DFT results

β-Si3N4(0001) with 6.0 Si-H and 6.0 NH per nm², reaction Si-H* + RuO4 → Si-(RuO4·H)*, 1.50 nm² cell by r2SCAN+rVV10 -> dTS(H–O) of the bond formed in the reaction 1.56 Å, dTS(O–Si) of the bond formed in the reaction 2.59 Å, dTS(Si–H) of the bond cleaved in the reaction 1.58 Å, lower limit on the imaginary-mode wavenumber at the TS 330 cm⁻¹, ΔE_ZPE of the transition state with respect to the isolated reactants -0.05 eV
clean Mo(110) surface, (diethylamino)trimethylsilane adsorbed, supercell area of 1.12 nm² by RPBE//r2SCAN+rVV10 (remark: not checked against measurements) -> adsorption energy of the intact molecule, negative when bound 0.94 eV
O-covered C54-TiSi2(111) surface with Si termination (atomic O adlayer), A = 1.36 nm² by r2SCAN+rVV10//rev-vdW-DF2 (remark: not checked against measurements; the surface itself rearranges; lies above a mixture of thinner and denser layers in rev-vdW-DF2; may be far too high, as forms that rebuild the surface were set aside) -> average formation energy per adsorbed species at 15.4 per square nanometre, relative to O2 in the gas phase -4.02 eV
second transition state in the aqueous cleavage of the Ge-O bond of Ge(OH)3-OSiH3 (a cluster model of SiGe's oxide) by HF with H3O⁺, 3 further explicit waters, etchant at 1 mol/L, its parts already together, associative path; at this point: H transfer by ωB97M-V/SMD//B3LYP-D4 -> Ge-O Wiberg bond order (bond to the leaving group) 0.47, central Ge atomic charge (IAO) 1.77 e, IAO charge q(O) of the leaving atom -0.90 e
the reaction Al(CH3CH(CH2)CH3)(N(CH3)2)* → Al(N(CH3)2)* + CH3CH(CH2)CH3* on Al-terminated γ-TiAl(110) by rev-vdW-DF2 (remark: this method missed its lab check; the top lies below the separated reactants or products) -> Ea from the adsorbed reactant 0.81 eV
the aqueous cleavage of the Si-N bond of Si(NH2)2(OH)-NHSiH3 (a cluster model of silicon nitride) by HF with HCl, 3 further explicit waters, etchant at 1 mol/L, its parts already together, associative path by r2SCAN-D4/SMD//B3LYP-D4 (remark: this method missed its lab check) -> G_rel of the 4th intermediate (adduct, 25 °C, separated reactants as reference) -128.0 kJ mol⁻¹, G_rel of the 5th TS (Si-N bond scission, T = 25 °C, referenced to separated reactants) -103.2 kJ mol⁻¹, Gibbs free energy of the product complex relative to the separated reactants at 25 °C -141.5 kJ mol⁻¹
the gas-phase abstraction Ni(tmeda)Cl2 + CH3 → Ni(CH3N(CH2)CH2CH2N(CH3)CH3)Cl2 + CH4, tmeda: tetramethylethylenediamine by ωB97X-D3(BJ) (remark: spin-contaminated) -> doublet TS entropy relative to isolated reactants (T = 298 K, p = 1 bar) -163.0 J/(mol K), zero-point energy correction to the activation enthalpy from separated reactants (doublet pathway) 5.1 kJ mol⁻¹
HZO (HfZrO4) (P-1), Ga_Zr center, ordered phase of the alloy by r2SCAN with HSE06 band edges + a polaron self-interaction correction (remark: a charge may not be stable; such peaks were too low in GaN; this method missed its lab check on levels) -> luminescence band maximum for radiative capture of an electron by the defect with charge 0 3.10 eV
gas-phase reaction NbF4(NCO) → NbF4 + NCO by r2SCAN-D4//PBE0-D3(BJ) (remark: not checked against measurements) -> bond strength as the dissociation enthalpy at T = 298 K 384.8 kJ mol⁻¹
a-InGaZnO (In:Ga:Zn = 10:1:1), In atom (bonded to 5 O; 2.57 Å from the defect) at interstitial H (charge -1; as a hydroxyl; nearest metals Zn at 2.3 Å, Ga at 2.4 Å, In at 2.6 Å, In at 2.6 Å and In at 2.9 Å) by r²SCAN (remark: not checked against measurements; a learned potential made the glass; it may ionize in a larger cell; metals trap two of the electrons, and in HSE06 such forms are almost never as stable as charge +1; includes a lasting rearrangement of the glass; without the cell's charged background, about 0.2 eV higher per unit of positive charge; with the core hole its sign may differ) -> initial-state In 1s core-level binding energy shift relative to the In average in the defect-free film -0.01 eV, change in the atom's initial-state In 1s binding energy on introducing the defect 0.18 eV
Ga-for-Zn substitution at the (21-30) 180° domain wall of wurtzite-structure ZnO, kinked IDB*, kink spacing 2½ cells, migrating by kink motion, charge state +1, one defect per 89 Å² of wall by PBEsol on r2SCAN+rVV10 geometries (remark: not checked against measurements) -> DW migration barrier, defect-free, same wall area 0.482 eV
gas-phase dissociative ionization e⁻ + ZnMe(NMe2) → ZnMe⁺ + NMe2 + 2 e⁻ by ωB97M-V//ωB97X-D3(BJ) (remark: not checked against measurements) -> thermodynamic energy threshold E_thr at 0 K 10.20 eV
gas-phase bond cleavage in RuCl3(OH)⁻ yielding RuCl2(OH) + Cl⁻ by ωB97M-V//ωB97X-D3(BJ) (remark: not checked against measurements; a ground state's spin is unsure) -> E_diss at 0 K 2.85 eV
gaseous SiHMe2, name: hydridodimethylsilicon by ωB97M-V//ωB97X-D3(BJ) (remark: not checked against measurements) -> vertical ionization potential 7.53 eV, adiabatic ionisation potential (AIP) 6.56 eV, EA_vert 0.39 eV, vertical detachment energy of the anion 1.50 eV
single NH3 molecule on a free-standing nanoporous h-BN monolayer (one N and its three nearest neighbours removed, 6 pore-edge atoms substituted by O), TS geometry for crossing the membrane by r2SCAN+rVV10 -> wavenumber of the guest's highest vibration in the harmonic approximation (sheet immobilised) 3758 cm⁻¹, harmonic frequency of the adsorbate's 2nd highest mode (frozen substrate) 3739 cm⁻¹, guest harmonic frequency ω (mode 3 in descending order, sheet held stationary) 3610 cm⁻¹, 4th highest normal-mode frequency of the guest in the harmonic, frozen-sheet approximation 1677 cm⁻¹, 5th highest normal-mode frequency of the guest in the harmonic, frozen-sheet approximation 1673 cm⁻¹, 6th highest normal-mode frequency of the guest in the harmonic, frozen-sheet approximation 979 cm⁻¹
amorphous SiO2 with 4.1 OH groups/nm², C atom (in C2H6NSi; bonded to 3 H and N) of the adsorbed product of the step O-SiH(NMe2)2* → O-SiH(NMeCH2)* + HNMe2 (earlier: SiH(NMe2)3 binds at O-H and loses NMe2 as HNMe2), adsorbed at a surface density of 0.69 × 10¹⁴ per cm² by r2SCAN+rVV10 (remark: one small patch, and a learned potential made the glass; the surface is metastable, as it has a lower form; the product may have lower forms) -> d_C-H 1.09 Å, d_C-N 1.47 Å, height z (z = 0 at the top heavy atom of the adsorbate-free surface) -0.2 Å
cleavage of the germanium–hydrogen bond by aqueous F⁻ in germanium modeled as a Ge(GeH3)2(OH)–H cluster, explicit solvation by 3 extra waters, 1 molar etchant, direct channel, not via an adduct by PBE0-D3(BJ)/SMD//B3LYP-D4 (remark: this method missed its lab check) -> G(reactant complex) − G(separated reactants) at 25 °C 23.4 kJ mol⁻¹, free energy at 25 °C of the bond-cleaved intermediate with a new group on the centre, relative to the isolated reactants 137.7 kJ mol⁻¹, free energy of the hydrogen-transfer transition state TS2 with respect to the isolated reactants at 25 °C 135.5 kJ mol⁻¹, Gibbs free energy of the product complex relative to the separated reactants at 25 °C 42.4 kJ mol⁻¹
gaseous c-C4H7F, name: fluorocyclobutane by binary-encounter-Bethe (BEB) theory on Hartree-Fock orbitals with an ωB97M-V threshold (remark: not checked against measurements) -> electron energy at the ionization cross section maximum 84 eV
the reaction CoCp2* → Co(Cp)* + (Cp)* on Al/Co-terminated CoAl(110) by RPBE//rev-vdW-DF2 (remark: the saddle has no imaginary mode on a rigid slab; DFT didn't follow the whole path) -> ETS relative to the gas-phase reactant 0.99 eV
gas-phase dissociative electron attachment e⁻ + Zr(SiMe3)Cl3 → ZrCl3⁻ + SiMe3 by B2GP-PLYP-D3(BJ)//ωB97X-D3(BJ) (remark: not checked against measurements; a ground state's spin is unsure; spin-contaminated) -> thermodynamic energy threshold E_thr at 0 K 1.23 eV
gas-phase reaction SiEtF3 → SiHF3 + C2H4 by ωB97M(2)//PBE0-D3(BJ) (remark: not checked against measurements) -> enthalpy of activation at 298 K (one step) 364.3 kJ mol⁻¹
alpha-alumina (R-3c), Fe_Al center, most stable geometry for each charge state by r²SCAN (remark: not checked against measurements) -> ΔV_rel (q = +1, EF = EV) 0.8 Å3, defect relaxation volume in charge state +1 at EF = E_CBM 8.7 Å3
amidinate ligand loss Al(Me-amd)Cl2* → AlCl2* + Me-amd* on mixed Al/Ir-terminated IrAl(110), Me-amd: N,N'-dimethylacetamidinate by r2SCAN+rVV10//rev-vdW-DF2 (remark: this method puts whole depositions too far uphill) -> reaction energy with each species adsorbed separately 0.09 eV
bare Si(100), with buckled dimers (p(2×2)), surface Si atom (bonded to 3 Si, and to C of the adsorbate; 0.4 Å below the adsorbate-free surface's top heavy atom; one of 4 alike) beside intact adsorbed hexafluorobutadiene, coverage 0.85 per nm² by r2SCAN ΔSCF on r2SCAN+rVV10 geometries (remark: its lab check passed, but had no case like this) -> binding energy Eb of the silicon 2p3/2 level with respect to the vacuum level of the surface without adsorbates (calibrated to one measured line) 104.26 eV, Si 2p3/2 core-level shift with respect to the substrate line 0.01 eV, Si 2p3/2 XPS shift due to initial-state effects, measured from the substrate's own peak -0.07 eV, final-state term of ΔEB(Si 2p3/2) relative to the substrate peak 0.08 eV